Computed values

compound & symmetry & system & method & remark & result & experiment \\
\hline
monoclinic AuAlS$_{2}$ & No. 13 & (110) face, slab thickness = 15.7 Å & HSE & - & avg. NN distance r$_{NN}$ 2.327 Å; distance between the top and bottom atomic planes of the slab 15.79 Å; shortest interatomic distance d$_{min}$ 2.162 Å & - \\
PbFCl-type calcium hydride chloride & - & bromine replacing chlorine, 1 out of 16 & GGA-PBEsol & - & energy of substitution 0.51 eV & - \\
monoclinic Ta$_{3}$Nb$_{8}$ & No. 12 & (001) face, slab thickness = 6.2 Å & r2SCAN+SOC & - & electronic density of states near the Fermi level (within about 0.2 eV) 1.045 states/eV per atom & - \\
orthorhombic RuIr$_{5}$ & No. 65 & neutral missing iridium atom (site 1 of 3), 36-atom supercell & r²SCAN & - & avg. 1NN radial relaxation around the defect (+ outward, − inward) -0.031 Å; largest displacement magnitude among host-lattice atoms 0.059 Å & - \\
orthorhombic Co$_{2}$Pt$_{2}$Cu & No. 44 & (010) face, slab thickness = 7.2 Å & SevenNet-0 (machine-learned potential) & - & E$_{surf}$ 1.73 J/m^2 & - \\
6H-BaFeO$_{3}$ & - & boron replacing oxygen (site 1 of 2), 1 out of 18 & GGA-PBEsol & - & electronic density of states near the Fermi level (within about 0.4 eV) 0.387 states/eV per atom; spin polarization near the Fermi level -35.20 %; net spin magnetic moment per cell 18.23 μ_B; highest spin magnetic moment among all atomic sites 3.123 μ_B & - \\
trigonal Y$_{9}$Al$_{3}$N$_{2}$ & No. 164 & neutral missing yttrium atom (13-fold site), 28-atom cell, chemical potentials of the pure elements & DFT-LDA & doubtful: it includes the strain energy of another functional's geometry & E$_{f}$ 2.41 eV & - \\
(111) cubic Br6 Cs2 U1 surface & Fm$\bar{3}$m & slab thickness = 6.4 Å & HISS & - & E$_{vac}$ − E$_{VBM}$ 7.32 eV & - \\
cubic MnRhCoSi & No. 216 & (110) face, slab thickness = 4.1 Å & GGA-PBEsol & - & avg. NN distance r$_{NN}$ 2.390 Å; distance between the top and bottom atomic planes of the slab 2.449 Å; shortest interatomic distance d$_{min}$ 2.344 Å & - \\
rhombohedral CdZn$_{6}$S$_{7}$ & No. 160 & selenium replacing sulfur (site 4 of 7), 1 out of 21 & r2SCANh & - & theoretical largest eigenvalue gap in the neighborhood of the Fermi level 2.779 eV; theoretical gap between the highest occupied and lowest unoccupied levels 2.779 eV & - \\
monoclinic RbGeFBr$_{2}$ & No. 11 & neutral missing bromine atom, 40-atom supercell & r²SCAN & doubtful: the result may have an error that comes from the set-up or the analysis & highest spin magnetic moment among all atomic sites 0.118 μ_B & - \\
monoclinic In$_{2}$GaAs$_{3}$ & No. 6 & - & HSE & - & theoretical largest eigenvalue gap in the neighborhood of the Fermi level 0.532 eV; theoretical gap between the highest occupied and lowest unoccupied levels 0.532 eV & - \\
trigonal SrPtTeO$_{6}$ & No. 149 & - & HISS & - & theoretical band-gap energy 5.13 eV & - \\
orthorhombic TeSe & No. 19 & (001) face, slab thickness = 11.2 Å & PET-OMAD-S (machine-learned potential) & - & E$_{surf}$ 0.17 J/m^2 & - \\
trigonal Al$_{5}$InSb$_{6}$ & No. 157 & - & r²SCAN & - & transverse wave speed c$_{T}$ in a polycrystalline solid 2.598 km/s; θ$_{D}$^el 275.6 K & - \\
tetragonal PbClI & No. 129 & (100) face, slab thickness = 11.8 Å & HISS+SOC & - & theoretical lowest direct band-gap energy E$_{dir}$ 2.839 eV & - \\
Ta2VFe3 & P63/mmc & neutral Ta vacancy, 36-atom cell & r²SCAN & doubtful & avg. 1NN radial relaxation around the defect (+ outward, − inward) -0.024 Å; largest displacement magnitude among host-lattice atoms 0.153 Å & - \\
tetragonal BaIr$_{4}$Ge$_{6}$ & No. 121 & (001) face, slab thickness = 4.5 Å & GGA-PBEsol & - & E$_{surf}$ 1.35 J/m^2 & - \\
rhombohedral elemental manganese (Mn) & No. 166 & (10$\bar{1}$1) face, slab thickness = 10.6 Å & optPBE-vdW & doubtful & work function 4.86 eV & Mn (I-43m): work function = 4.14 eV (contact potential) \\
MgCdZnTe3 & Imm2 & (010) surface, 8.9 Å film & HSE & - & theoretical band-gap energy 2.63 eV & - \\
orthorhombic Hf$_{3}$TiV$_{2}$Si$_{4}$Ge$_{2}$ & No. 25 & - & PET-OMat-S (machine-learned potential) & - & enthalpy of formation -0.35 eV/atom & - \\
monoclinic aluminum orthovanadate (AlVO$_{4}$) & No. 12 & - & BEEF-vdW & - & theoretical band-gap energy 2.34 eV & - \\
trigonal Hf$_{2}$TaSnS$_{8}$ & No. 156 & - & HSE06+D3(BJ) & - & electronic density of states near the Fermi level (within about 0.4 eV) 0.154 states/eV per atom & - \\
hexagonal Rh$_{3}$Cu & No. 187 & (11$\bar{2}$0) face, slab thickness = 5.3 Å & HSE12 & doubtful: it includes the strain energy of another functional's geometry & E$_{surf}$ 2.25 J/m^2 & - \\